First-principles data

formula	symmetry	theory	crystal density [g cm⁻³]	mean nearest-neighbor separation [Å]	unit-cell parameter a [Å]	avg. distance from Sr to its 6 NNs [Å]	avg. distance from Pb to its 6 NNs [Å]
Sr3PbO4 (strontium lead oxide)	Pm-3m	DFT (r2SCAN)	6.419	2.585	5.169	2.585	2.585